Calculated properties

monoclinic Tl2Np2TiSe6 (C2/m) was studied in HSE06, where its calculated Eg equals 0.6 eV.
Within r2SCAN+rVV10 shifted to the HSE06 gap, triclinic RbNaCuBr4 (P-1) is found to have a calculated absorption onset relative to the band gap of 0.03 eV, an optical absorption edge at 10 μm⁻¹ (direct transitions only) of 1.94 eV, an absorption coefficient at 589 nm from direct transitions of 7.8 per μm and an ideal solar cell efficiency η (thickness L = 0.5 μm, direct absorption) of 25.4 %.
Within r2SCAN, monoclinic IrCuZn3 (C2/m) is found to have a bare plasma frequency ωpl of 4.88 eV, a root-mean-square Fermi velocity of 7.42 ×10⁵ m/s, a resistivity–mean free path product (ρλ) of 16.6 ×10⁻¹⁶ Ω m², a lowest free-carrier plasma energy of 4.11 eV, a highest plasma frequency ωp in any direction of 5.48 eV and a product of resistivity and electron mean free path along the most favourable axis of 13.1 ×10⁻¹⁶ Ω m².
Within r2SCAN with spin–orbit coupling, SrSeO4 (I41/a) is found to have a valence-band spin splitting of 0.00 meV, a valence-band spin-splitting coefficient α of 0.00 eV Å, a spin splitting ΔCB of 0.00 meV and a k-linear conduction-band spin-splitting coefficient of 0.00 eV Å.
monoclinic C14H12CoN4 (C2/c) was studied in r2SCAN+rVV10, where its shear modulus of elasticity equals 10.1 GPa, its modulus of elasticity in tension equals 25.3 GPa, its Poisson's ratio equals 0.25, its D_calc equals 1.46 g cm⁻³, its bulk modulus equals 4.9 GPa and its AU equals 19.
Ta4Nb5W (P4/mmm) was studied in r2SCAN, where its lightness in the CIE L*a*b* color space equals 76, its a* equals 1, its CIELAB yellow-blue coordinate b* equals -2 and its C* value in CIELAB color space equals 2.
monoclinic La8Ru3Rh (Cm) was studied in r2SCAN, where its formation enthalpy equals -0.3 eV/atom.
MoCrCoIr (Pmmm) was studied in r2SCAN, where its elastic tensor component C44 equals 141 GPa, its elastic tensor component C55 equals 169 GPa and its elastic tensor component C66 equals 199 GPa.
tetragonal CoIrPt (I4mm) was studied in r2SCAN, where its volume equals 14 A^3/atom.
tetragonal MnPt5Cu2 (I4/mmm) was studied in r2SCAN, where its μ0M equals 0.56 T and its spin polarization at the Fermi level equals -7 %.
Within r2SCAN, orthorhombic CaLa2Cu2Zn2Si4 (Immm) is found to have a formation enthalpy of -0.6 eV/atom.
monoclinic Li2CaGeCl6 (C2/c) was studied in r2SCAN+rVV10, where its shortest Li–Cl distance equals 2.33 angstrom, its shortest Ge–Cl distance equals 2.43 angstrom and its shortest Ca–Cl distance equals 2.70 angstrom.